Calculated properties

Calculations on the reaction OctSH → C8H17S* + H* (by S-H scission; OctSH = 1-octanethiol) on amorphous HfO2 film surface with an areal OH density of 6.7/nm² (2.39 nm² surface unit cell) with r2SCAN+rVV10 (remark: this method missed its lab check on barriers; one patch of a glass that a learned potential made) yield an Ea from the adsorbed state of 0.39 eV and a transition-state energy relative to the separated reactants of -1.14 eV.
Calculations on MoCl5 adsorbed on a full inhibitor layer of 1-octanethiol (bound by OctSH → C8H17S* + ½ H2; 5.6 per nm²), less one molecule per cell, on clean TiN(100) (10 Pa gas pressure, 1.78 nm² cell) with transition-state theory on rev-vdW-DF2//r2SCAN+rVV10 (remark: not checked against measurements; the adsorbed precursor is ionized, so this holds only at about one per cell; the reference layer relaxed to a lower form; with estimated vibrations) yield a log10(equilibrium coverage) of the molecularly adsorbed species at 400 °C, as a fraction of sites and with reactions neglected of -6.9.
Calculations on the reaction O-H* + Cu(dmap)2 → O-Cu(dmap)* + Hdmap (Cu(dmap)2 = bis(1-dimethylamino-2-propoxo)copper) at a full inhibitor layer of (dimethylamino)trimethylsilane (bound by SiMe3(NMe2) + H* → SiC3H9* + C2H7N; 2.8 per nm²) on amorphous SiO2 with 4.1 OH per nm² (1.45 nm² cell) with r2SCAN+rVV10 (remark: not checked against measurements; one patch of a glass that a learned potential made; the slab has a lower form) yield a transition-state energy relative to the separated reactants of 1.23 eV, a ΔE, separated reactants → adsorbed products of 0.97 eV and a ΔEr for non-interacting reactants going to non-interacting products of 1.60 eV.
Calculations on a full inhibitor layer of dichlorodimethylsilane (bound by SiMe2Cl2 → SiC2H6Cl* + Cl*) on bare Cu(111) slab (surface cell area 1.48 nm², 2.0 molecules nm⁻²) with rev-vdW-DF2//r2SCAN+rVV10 (remark: r2SCAN+rVV10 missed its lab check on layers' densities and losses; this layer may not form) yield a mean reaction energy per molecule of -0.87 eV.
Calculations on tricarbonyl(cycloheptatriene)molybdenum adsorbed on a full inhibitor layer of butanal (bound by butanal → C4H7O* + ½ H2; 4.0 per nm²), less one molecule per cell, on bare W(110) slab (10 Pa gas pressure, 1.48 nm² cell) with transition-state theory on r2SCAN+rVV10 (remark: not checked against measurements; the adsorbed molecule has taken so much charge that it has all but reacted; the inhibitors move aside, over an unknown barrier; with estimated vibrations) yield a log10(equilibrium coverage) of the molecularly adsorbed species at 250 °C, as a fraction of sites and with reactions neglected of 0.0.
Calculations on the reaction MoOCl4 → MoOCl3* + Cl* on bare Ru(10-10) slab (0.92 nm² surface unit cell) with rev-vdW-DF2//r2SCAN+rVV10 (remark: not checked against measurements; its electronic state is in doubt; other bonds change too; r2SCAN+rVV10's magnetism here may be an artefact) yield a reaction energy from the separated reactants to the adsorbed products, with the surface annealed of -6.70 eV.
With r2SCAN+rVV10, we obtain for the reaction CoCp(CO)2 → Co(CO)2* + C5H5* (CoCp(CO)2 = dicarbonyl(cyclopentadienyl)cobalt) at a full inhibitor layer of acetylacetone (enol) (bound by Hacac → C5H7O2* + ½ H2; 2.7 per nm²), less one molecule per cell, on bare Co(0001) (1.47 nm² cell) (remark: not checked against measurements; from a constrained structure, not a true saddle; other bonds change too) a transition-state energy relative to the separated reactants of -1.45 eV, an Ea from the adsorbed state of 0.83 eV and an ETS(inhibited) − ETS(uninhibited), each at its best site of 1.24 eV.
With transition-state theory on rev-vdW-DF2//r2SCAN+rVV10, we obtain for HfCl4 adsorbed on a full inhibitor layer of butanethiol (bound by BuSH + OH* → C4H9S* + H2O; 3.8 per nm²), less one molecule per cell, on disordered RuO2 layer on Ru(0001), with 3.8 OH per nm² (a model of ruthenium's native oxide) (1.57 nm² cell, gas at 10 Pa) (remark: not checked against measurements; its electronic state is in doubt; one patch of a glass that a learned potential made; the reference layer relaxed to a lower form; with estimated vibrations) a log10(equilibrium coverage) of the molecularly adsorbed species at 250 °C, as a fraction of sites and with reactions neglected of -1.9.